formula & system & functional & remark & result \\
\hline
SiHCl₃ + CH₃OH → SiHCl₂OCH₃ + HCl (gas-phase protonolysis) & - & transition-state theory with Eckart tunneling on PBE0-D3(BJ)//ωB97X-D3(BJ) & the same calculation in ωB97M-V missed its lab check on rates & log10 of the high-pressure-limit rate constant (cm³ molecule⁻¹ s⁻¹) at 100 °C -21.0; log10 of the high-pressure-limit rate constant (cm³ molecule⁻¹ s⁻¹) at 200 °C -19.6; log10 of the high-pressure-limit rate constant (cm³ molecule⁻¹ s⁻¹) at 300 °C -18.7; log10 of the high-pressure-limit rate constant (cm³ molecule⁻¹ s⁻¹) at 400 °C -18.0 \\
gas-phase reaction of MoI₄ with SiH₄ giving the oxidative-addition product MoH(SiH₃)I₄ & - & transition-state theory with Eckart tunneling on PBE0-D3(BJ)//ωB97X-D3(BJ) & the same calculation in ωB97M-V missed its lab check on rates; part of the path wasn't followed, so the barrier may be higher; needs a change of spin, so may be far slower; may be far slower at low pressure; a path in another spin may be far faster & log₁₀ k∞ at 100 °C (singlet PES, k∞ in cm³ molec⁻¹ s⁻¹) -33.5; log₁₀ k∞ at 200 °C (singlet PES, k∞ in cm³ molec⁻¹ s⁻¹) -29.2; log₁₀ k∞ at 300 °C (singlet PES, k∞ in cm³ molec⁻¹ s⁻¹) -26.3; log₁₀ k∞ at 400 °C (singlet PES, k∞ in cm³ molec⁻¹ s⁻¹) -24.2 \\
gas-phase reaction of PtCl₂(CO) with SiH₂Cl₂ giving the oxidative-addition product Pt(SiH₂Cl)Cl₃(CO) & - & transition-state theory with Eckart tunneling on r2SCAN-D4//ωB97X-D3(BJ) & the same calculation in ωB97M-V missed its lab check on rates; part of the path wasn't followed, so the barrier may be higher; overstated, as the saddle lies below the reactants; may be far slower at low pressure & log10 of the high-pressure-limit rate constant (cm³ molecule⁻¹ s⁻¹) at 100 °C -12.9; log10 of the high-pressure-limit rate constant (cm³ molecule⁻¹ s⁻¹) at 200 °C -13.4; log10 of the high-pressure-limit rate constant (cm³ molecule⁻¹ s⁻¹) at 300 °C -13.8; log10 of the high-pressure-limit rate constant (cm³ molecule⁻¹ s⁻¹) at 400 °C -14.0 \\
the gas-phase ligand exchange Cu(dmap)2 + SiH2Cl2 → Cu(dmap)Cl + SiH2ClOCH(CH2N(CH3)2)(CH3) & dmap: 1-dimethylamino-2-propoxide & transition-state theory with Eckart tunneling on PBE0-D3(BJ)//ωB97X-D3(BJ) & not checked against measurements; overstated, as the saddle lies below the reactants & log10 of the high-pressure-limit rate constant (cm³ molecule⁻¹ s⁻¹) at 100 °C -10.1; log10 of the high-pressure-limit rate constant (cm³ molecule⁻¹ s⁻¹) at 200 °C -11.3; log10 of the high-pressure-limit rate constant (cm³ molecule⁻¹ s⁻¹) at 300 °C -12.1; log10 of the high-pressure-limit rate constant (cm³ molecule⁻¹ s⁻¹) at 400 °C -12.7 \\